| Crystal | Case | Method | Remark | Result |
|---|---|---|---|---|
| alpha-Al2O3 | Ag(i) defect, net magnetization 1 μB (q = +2), 0 μB (q = +1) | DFT (r2SCAN) | the same atoms are lower as another defect | mass-weighted lattice relaxation ΔQ between the +2 and +1 charge states 1.31 amu^½ Å; ΔR_max between charge states +2 and +1 0.10 Å |
| hydroxylated monoclinic HfO2(-111), with 2.3 terminal OH and 2.3 bridging OH per nm² | reaction O-H* + SnCl4 → O-SnCl3* + HCl (first ligand exchange), 1.31 nm² cell | r²SCAN+rVV10 | - | reaction-induced change in the cell's outward surface dipole, with any gaseous byproduct removed, relative to the surface before the step -0.44 e Å |
| elementary step Ta(CH3)3Cl2* → Ta(CH3)3Cl* + Cl* on the Cl-precovered (7.2 per nm²) Al-terminated Al3Ta(110) surface | A = 1.4 nm² | rev-vdW-DF2 | this method missed its lab check on clean surfaces' barriers; the layer has a lower arrangement that the search missed; the barrier may be far too high, as the path may not begin at the reactant's lowest pose; the surface itself rearranges; counts from the reactant's rearranged layer; may include a further rebuilding of the surface; only an estimate, as no saddle converged | TS energy vs. gas-phase reactant 0.98 eV |
| substitutional H on an O site in amorphous gallium zinc oxide (Ga/Zn = 5/1) | mean over 17 sites with 3 Ga around the site, Fermi level at the conduction band minimum, against ½O2 and ½H2 | hybrid DFT (HSE06) | a learned potential made the glass; not checked against measurements; at some sites another trap is over 1 eV lower | defect formation energy, q = -1 4.27 eV |